Q: What does r2SCAN give for the (100) facet of chalcopyrite BeGeP2?
A: The surface energy is 1.18 J/m².

Task: estimate the r2SCAN result for the (20-23) facet of YCuPb (space group #186).
Answer: surface energy 1.23 J/m²

Q: What does r2SCAN give for the (210) facet of NaCl-type KH?
A: The surface energy is 0.27 J/m².

Task: estimate the r2SCAN result for the (100) facet of Pd9Si2 (space group #62).
Answer: surface energy 1.47 J/m²